DFT results

compound, symmetry, case, method, remark, maximum S²σ/τ at 300 K [×10¹⁰ W/(m K² s)], maximum S²σ/τ at 600 K [×10¹⁰ W/(m K² s)], maximum S²σ/τ at 900 K [×10¹⁰ W/(m K² s)]
SrErCuS3, Cmcm, holes, DFT-HSE06, -, 8.9, 26, 40
GaVO4, I-4, hole carriers, r2SCAN + SOC, "The holes are so heavy that they may hop rather than move in bands, which the calculation assumes", 19, 21, 19
YAs3O9, Cc, n-type conduction, HSE06 + SOC, -, 3.1, 8.4, 14
InGeTe3, P-31m, holes, r2SCAN + SOC, "The undoped crystal's own electrons and holes change the coefficient by 10 μV/K or more up to 10¹⁸ per cm³ at 600 K and up to 10¹⁹ at 900 K, and the second set's often at heavier doping and lower temperature too. Those values, of which some even have their sign reversed, hang on the gap, and on giving electrons and holes the same relaxation time. r2SCAN usually makes a gap too narrow. HSE06 gives these bands a gap of 0.78 eV", 15, 35, 49